Formula & Symmetry & Case & Functional & Remark & Result \\
\hline
Ni & No. 225 & under (001)[110] shear, all other stress components relaxed & DFT (r2SCAN) & not checked against measurements; in PBEsol an instability sets in before the peak & engineering shear strain at the peak stress 24.5 % \\
Rh(PF3)* decomposition to Rh* + PF3* on Rh(111) in the presence of 6.0 preadsorbed P per nm² & - & 1.01 nm² of surface per periodic cell & optB88-vdW//rev-vdW-DF2 & the same calculation in rev-vdW-DF2 missed its lab check on clean surfaces' barriers; the barrier may be too high, as the path starts above the reactants' lowest state; the clean surface's value is doubtful & energy of the transition state less that on the clean surface, both relative to the gas -0.41 eV \\
rock salt MgO & - & C on the O site (C_{O}), total spin moment of 2 μB in the 0 charge state and 1 μB in the -1 charge state & hybrid DFT (HSE06) & such values missed their lab check & emission width at 0 K (electron capture at charge 0) 0.68 eV \\
a-In–Ga–Zn–O with cation ratio In:Ga:Zn = 5:1:3 & - & O atom (bonded to 4 In at 2.11 to 2.21 Å), sample 5, generated by quenching, no defect introduced & DFT (r2SCAN) & such values missed their lab check; a learned potential made the glass & quadrupole coupling C_Q of ¹⁷O 2.27 MHz; field-gradient asymmetry η 0.17 \\
amorphous InZnO_x (In/Zn = 5/1) & - & hydroxyl's O at interstitial H (charge +1) & LAK with a full core hole on r²SCAN geometries & such values missed their lab check; a learned potential made the glass; some sites include a lasting rearrangement of the glass & shift of the centroid of the O K-edge absorption (relative to the same atom without the defect, mean over 28 sites) 1.05 eV; shift of the centroid of the O K-edge absorption (relative to the same atom without the defect, lowest of 28 sites) 0.56 eV; shift of the centroid of the O K-edge absorption (relative to the same atom without the defect, highest of 28 sites) 1.45 eV; scatter (1σ) of the shift of the centroid of the O K-edge absorption (over 28 sites) 0.24 eV; shift of the centroid of the O K-edge absorption (relative to the same atom without the defect, mean over the 6 sites where it's bonded to 2 In and 1 Zn) 0.95 eV; shift of the centroid of the O K-edge absorption (relative to the same atom without the defect, mean over the 17 sites where it's bonded to 3 In) 1.07 eV \\
hydrogenated amorphous carbon (a-C:H) with 36% H (modelled as C96H54) & - & reaction C-C + HBr → C-Br + H-C of one molecule with one C-C bond, at the bond with the lowest transition state found & r²SCAN on r²SCAN+rVV10 geometries & barely checked against measurements; the glass is a bond-switching model; probably about 0.2 eV too low, to judge by coupled cluster on molecules; the molecule may have easier ways to react & activation barrier (from the molecule's lowest state beside the bond) 0.78 eV \\
BiSbTe3 & No. 10 & interstitial Ta atom (Ta_{i}), chemically ordered alloy & r²SCAN+rVV10 with HSE06 band edges & an unsure finite-size correction; a lower state may be missing; spin-orbit coupling matters here, and is left out; less sure for a partly filled d or f shell; a charge may not be stable; this method missed its lab check & transition level above valence band (+5/+3) 0.15 eV; transition level below conduction band (+5/+3) 0.45 eV; transition level above valence band (+3/+2) 0.35 eV; transition level below conduction band (+3/+2) 0.25 eV; transition level above valence band (+2/+1) 0.40 eV; transition level below conduction band (+2/+1) 0.20 eV \\
O vacancy whose neighbors include 2 N in place of 2 O, near the interface of a-La2O3 on a-SiO2 & - & 1.8 Å into the a-La2O3 from interface 1 & hybrid DFT (HSE06) & one site in one model; shallow levels aren't counted; involves a charge at which two N have bonded as N2 or its anion; the defect moves or rebonds away from this site; includes a wider rearrangement of the stack & stable charge with the Fermi level at the VBM of amorphous La2O3 6 e; stable charge with the Fermi level at the CBM of amorphous La2O3 -2 e \\
Ge(111) with a full monolayer of atomic H in atop positions & - & ordered monolayer of the alkene C20H40 (Ge-H* + R-CH=CH2 → Ge-CH2CH2R*, R = octadecyl), grafting density 4.81 molecules/nm², 2 per simulation cell & BEEF-vdW on rev-vdW-DF2 geometries & this kind of calculation missed its lab check; such changes were mostly too negative & change in work function on coating (the step in the vacuum level, with no band bending) -0.92 eV \\
interface model of monoclinic HfO2(001) on a-SiO2 & - & O atom (bonded to 2 Si at 1.67 to 1.71 Å and 1 Hf at 2.79 Å; 5.0 Å from the defect's centre; 1.1 Å into the amorphous SiO2 from the interface) at an O vacancy (charge +2; 2.5 Å into the monoclinic HfO2 from the interface) in a stack & PBEsol ΔSCF on HSE06 geometries & atoms' shifts narrowly missed their lab check; one small model of the interface; includes this model's interface dipole & core-level O 1s binding-energy shift (relative to the mean line inside the monoclinic HfO2 without the defect) 2.07 eV; initial-state part of the O 1s shift (relative to the mean line inside the monoclinic HfO2 without the defect) 1.05 eV; final-state (screening) part of the O 1s shift (relative to the mean line inside the monoclinic HfO2 without the defect) 1.02 eV \\
m-ZrO2(001), clean surface & - & etch step Br2(g) → Br (on 1 O) + Br (on 2 Zr), with the surface's O-Zr and Zr-O formed, and O-Zr and Zr-O parted (Br2 breaking its Br-Br bond), simulation cell with a 1.07 nm² cross-section parallel to the surface & r²SCAN+rVV10 & the saddle covers only a later part of the step; the saddle may be that of another motion; the surface is metastable, as it has a lower form & Bader charge of the reacting Zr atom at the transition state 2.59 e; Bader charge of the reacting O atom at the transition state -1.03 e \\
amorphous InGaO_x (In/Ga = 3/1) & - & Ga atom (bonded to 5 O; to 6 O without the defect; 2.21 Å from the defect) at an O vacancy holding two H (charge +2; as one H on metal and a hydroxyl; the missing O was bonded to 3 In and 1 Ga; nearest metals In at 2.1 Å, Ga at 2.2 Å, In at 2.2 Å, In at 2.5 Å and In at 3.4 Å) & LAK on r²SCAN geometries & such values missed their lab check; a learned potential made the glass & quadrupole coupling C_Q of ⁷¹Ga -15.3 MHz \\
gadolinium-doped HfO2 in the polar Pca2_1 phase, Gd on 6.25% of cation sites with compensating V_O on 1.56% of O sites & - & in-plane lattice fixed to the polar phase's (001) plane at +3% biaxial strain, most stable orientation of this phase, one Hf30Gd2O63 special quasirandom structure & DFT (LDA) & not checked against measurements; 4f levels left out & computed band gap (counting any defect levels) 3.4 eV \\
F-terminated m-HfO2(-111) (18.3 F nm⁻²) & - & F atom (in F3S, which has no bond to the surface; bonded to S; one of 3 alike) of reacted SF4 (split into F3S (with no bond to the surface) and F (on Hf)), θ = 0.76 nm⁻² & r²SCAN ΔSCF on r²SCAN+rVV10 geometries & its lab check passed, but had no case like this; the surface is metastable, as it has a lower form; other products may be lower & core-level F 1s binding energy (from the vacuum level of the adsorbate-free surface, calibrated to one measured line) 695.92 eV \\
ordered Hf0.5Zr0.5O2 & No. 7 & Sr-C pair (Sr_{Hf}–C_{O}), polar orthorhombic phase, Hf and Zr in alternate (001) planes, charge -1, spin 1/2, on the O site with 2 Hf and 1 Zr at a mean 2.11 Å, about C1 symmetry, nucleus: O with 2 Hf at 2.16 to 2.46 Å and 2 Zr at 2.18 to 2.19 Å, 2.65 Å from the atom with the most spin & r²SCAN on HSE06 geometries & in a test radical the isotropic part was over 25% off the all-electron value & isotropic ¹⁷O hyperfine coupling a -15.5 MHz; axial ¹⁷O hyperfine coupling b (A∥ = a + 2b) -4.67 MHz \\
amorphous InGaZnO4 quenched at 3 K/ps & - & Ga atom (neighbours O at 1.80, 1.84 and 1.91 Å; H at 1.59 Å; nearest metal Ga at 3.02 Å; 1.59 Å from the defect) at an O vacancy with one H 3.4 Å away (charge -1; as H on metal; the missing O was bonded to 2 Ga and 2 Zn; the metals nearest to the vacant site are Zn at 1.3 Å, Zn at 1.6 Å, Ga at 2.3 Å, In at 2.8 Å and Ga at 3.2 Å) & DFT (r2SCAN) & not checked against measurements; a learned potential made the glass; it may ionize in a larger cell; metals trap two of the electrons, and in HSE06 such forms are almost never as stable as charge +1; without the cell's charged background, about 0.2 eV higher per unit of positive charge; with the core hole its sign may differ & initial-state Ga 1s binding-energy shift (relative to its element's mean in the defect-free film) -0.09 eV; initial-state Ga 1s binding-energy shift (relative to the same atom without the defect) -0.12 eV \\
gas-phase dissociation ScEt2(NH2) → ScEt(NH2) + C2H5 & - & - & B2GP-PLYP-D3(BJ)//ωB97X-D3(BJ) & not checked against measurements & bond dissociation energy at 0 K 2.84 eV \\
F-43m AlAs containing 6.8×10²⁰ cm⁻³ of Cd_Al defects (3.12% of Al sites) & - & neutral dopants in a periodic supercell, undoped r2SCAN lattice parameters, without SOC & LAK on r²SCAN geometries & not checked against measurements; the mass is rough, as the band is strongly mixed & band velocity relative to the undoped band's (corrected for the array's band folding, at the Fermi surface) 0.95 \\
bare, unpassivated (101) surface of the anatase polymorph of TiO2 & - & C atom (bonded to 2 H, C and S) of intact adsorbed EtSH, θ = 0.86 nm⁻² & HSE06 ΔSCF on r²SCAN+rVV10 geometries & not checked against measurements & core-level C 1s binding-energy shift (relative to C bonded to 2 H, C and S in gaseous EtSH) -0.44 eV \\
MoN & No. 62 & Sc on the Mo site (Sc_{Mo}) & DFT (r2SCAN) & not checked against measurements; the perfect host can distort, which makes this less sure & solution energy (against bulk Sc and bulk Mo) -2.52 eV \\
Si–Si bond cleavage by water in the Si cluster model Si(SiH3)(OH)2-SiH3 in the aqueous phase & - & no additional explicit waters, 1 M etchant, direct pathway without adduct formation & ωB97M-V/SMD//B3LYP-D4 & this method missed its lab check & gas-phase electronic part of the Gibbs energy barrier at 25 °C 129.5 kJ/mol; continuum solvation part of the Gibbs energy barrier at 25 °C -26.5 kJ/mol; zero-point part of the Gibbs energy barrier at 25 °C 5.8 kJ/mol; thermal enthalpy part of the Gibbs energy barrier at 25 °C -3.2 kJ/mol; entropic (-TΔS) part of the Gibbs energy barrier at 25 °C 29.3 kJ/mol \\
alpha-quartz SiO2 & No. 154 & Li-Al pair (Li_{i}–Al_{Si}), charge +1, spin 1/2, about C1 symmetry, nucleus: Si with 4 O at 1.59 to 1.69 Å, 1.69 Å from the atom with the most spin & hybrid DFT (HSE06) & HSE06, which gave the structure, may spread the hole too far; the isotropic part lacks core polarization & principal ²⁹Si hyperfine value (smallest in size) 28.1 MHz; principal ²⁹Si hyperfine value (middle in size) 29.1 MHz; principal ²⁹Si hyperfine value (largest in size) 30.4 MHz \\
zinc blende Si0.5Ge0.5 & - & F-P pair (F_{i}–P_{Ge}), an ordered alloy, charge 0, C3v symmetry, atom: the defect's F, with 1 Si as neighbours & DFT (r2SCAN) & - & single-atom (Einstein) wavenumber (stiffest axis, with all other atoms held) 413 cm-1; single-atom (Einstein) wavenumber (middle axis, with all other atoms held) 255 cm-1; single-atom (Einstein) wavenumber (softest axis, with all other atoms held) 254 cm-1 \\
In–P bond cleavage in In(OH)2(H2O)-PH2 (a cluster model of InP) by HF in aqueous solution & - & extra explicit H2O: 2, etchant: 1 mol/L, path: alternative to lowest found, mechanism: metal binds incoming group first & r²SCAN-D4/SMD//B3LYP-D4 & this method missed its lab check; the metal has fewer neighbors than in many solids, so may react far more easily than its film; the metal may hold too few waters; ωB97M-V's barriers on metals are below measured ones & Gibbs energy barrier at 25 °C (largest rise from the reactants or any minimum reached first) 81.5 kJ/mol \\
Hf(CH2)(CH3)Cp2 adsorbed on Si-terminated HfSi(210) (axes b < c < a) & - & - & rev-vdW-DF2 & - & longest C-C bond length within the adsorbate 1.43 Å \\
gaseous i-C3F7OCH3 & - & name: heptafluoroisopropyl methyl ether & G0W0@ωB97X-D3(BJ)//ωB97X-D3(BJ) & not checked against measurements & binding energy of occupied level 16 (counted from the highest, with levels of like energy grouped) 20.6 eV; binding energy of occupied level 17 (counted from the highest, with levels of like energy grouped) 21.1 eV; binding energy of occupied level 18 (counted from the highest, with levels of like energy grouped) 21.4 eV; binding energy of occupied level 19 (counted from the highest, with levels of like energy grouped) 22.6 eV; binding energy of occupied level 20 (counted from the highest, with levels of like energy grouped) 23.9 eV; binding energy of occupied level 21 (counted from the highest, with levels of like energy grouped) 24.5 eV \\
CH3CH2O adsorbed on the (0001) surface of Ru precovered with 1.9 chd per nm² & - & 1.59 nm² cell, chd: 1,3-cyclohexadiene & r²SCAN+rVV10//rev-vdW-DF2 & the same calculation in rev-vdW-DF2 missed its lab check on clean surfaces; the clean surface's cell may differ in width & change in adsorption energy from the clean surface (positive if weaker) 0.23 eV \\
Mg atom dissolved interstitially in amorphous Ti38B25N37 & - & relaxed from the largest voids, site-averaged & DFT (r2SCAN) & a learned potential made the glass & Bader charge of Mg (at rest) 1.69 e; Bader volume of Mg (at rest) 5.0 Å³; magnetic moment of Mg (at rest) 0 μB; distance from Mg to its nearest atom (at rest) 2.06 Å \\
aqueous [La(NO3)(OH)(H2O)6]⁺ & - & distorted dodecahedral, singlet, ligand bound by 1 O; ligand, in any protonation state: nitrate & B3LYP-D4/C-PCM with no outer waters & - & highest harmonic wavenumber 3842 cm-1 \\
Ru(EtCp)2 adsorbed on fluorinated bixbyite Y2O3(111), with 3.1 bridging F per nm² & - & undissociated, 0.52 molecules/nm² & RPBE-D3//r²SCAN+rVV10 & not checked against measurements & adsorption energy (negative if bound) -1.21 eV \\
AlN(0001) with OH (θ = 3/4) and H2O (θ = 1/4) coadsorbed on separate top-layer Al atoms & - & Hf atom (bonded to 4 N, and to O of the surface) of intact adsorbed Hf(NMe2)4, θ = 1.00 nm⁻² & r²SCAN+rVV10 & the slab has an unscreened polarization field; the surface is metastable, as it has a lower form; at best metastable, as a reacted form is lower & shortest bond length Hf-N 2.06 Å; longest bond length Hf-N 2.11 Å; bond length Hf-O (to the surface) 2.41 Å; height above the adsorbate-free surface's top heavy atom 2.5 Å \\
Hf(NMe2)4 adsorbed on bare tetragonal SrTiO3(001), SrO-ended & - & undissociated, 0.83 molecules/nm² & HSE06-D3//r²SCAN+rVV10 & not checked against measurements; the real surface's reconstruction is left out & adsorption energy (negative if bound) -3.45 eV \\